Crystal	Space group	Functional	Effective mass of electrons [m_0]	observed
PbS	Cmcm, orthorhombic	HSE06 with spin-orbit coupling where it matters	0.24	PbS (Fm-3m): electron mass 0.1 m_e
Zr2OsPtSb2	P-4m2, tetragonal	r²SCAN+rVV10	1.08	-
Ca2TiO4	Pbam	r2SCAN meta-GGA	2.36	-
MgBr2	P-3m1, trigonal	r2SCAN meta-GGA	0.30	-
AuAlS2	R-3m, rhombohedral	r2SCAN meta-GGA	0.32	-
FeGeSe2	Pc, monoclinic	r2SCAN meta-GGA	3.12	-
Ruddlesden-Popper Sr2SnO4	I4/mmm, tetragonal	r2SCAN meta-GGA	0.38	-
Tl4WO5	I4, tetragonal	r2SCAN meta-GGA	0.46	-